Simulation summary

When Li3LaAs2 (space group P-3m1) is calculated with r²SCAN, the mean Bader basin volume (Li) is 3.7 Å³, the mean Bader basin volume (La) is 23.0 Å³ and the mean Bader basin volume (As) is 40.8 Å³.
When Hf3Fe8Sn (space group R3m) is calculated with HSE06, the theoretical band gap is 0.00 eV.
We ran r²SCAN on CoCu3Ga6 (space group P3m1) and found that its reflectance (450 nm) is 59 %, its reflectance (550 nm) is 55 %, its reflectance (633 nm) is 61 % and its reflectance (650 nm) is 61 %.
When Tl2AgSbCl6 (space group P21/c) is calculated with r2SCAN+rVV10, the field gradient Vzz (Tl) is -3.09 ×10²¹ V/m², the field gradient's asymmetry (Tl) is 0.79, the field gradient Vzz (Ag) is -1.09 ×10²¹ V/m², the field gradient's asymmetry (Ag) is 0.78, the field gradient Vzz (Sb) is 0.41 ×10²¹ V/m² and the field gradient's asymmetry (Sb) is 0.37.